Task: estimate the r2SCAN ΔSCF on r2SCAN+rVV10 geometries result for a surface N atom (bonded to 2 H and Si, and to Si of the adsorbate; level with the adsorbate-free surface's top heavy atom) beside intact adsorbed SiH2I2 on β-Si3N4(0001) with 6.0 NH2 and 6.0 NH per nm² (coverage 0.67 per nm²) (remark: its lab check passed, but had no case like this).
Answer: core-level N 1s binding energy (from the vacuum level of the adsorbate-free surface, calibrated to one measured line) 403.19 eV, core-level N 1s binding-energy shift (relative to the substrate's own line) 2.77 eV, initial-state part of the N 1s shift (relative to the substrate's own line) 2.18 eV and final-state (screening) part of the N 1s shift (relative to the substrate's own line) 0.59 eV